DFT (LDA) run on orthorhombic RuNiAl12 (Amm2), neutral Va_Al defect (next to 10 Al and 1 Ni), 42-atom supercell finished: density of states within about 0.4 eV of the Fermi level = 0.378 states/eV per atom
DFT-PBEsol run on triclinic HfSn2S2Te3Se (P1) finished: density of states within about 0.4 eV of the Fermi level = 0.388 states/eV per atom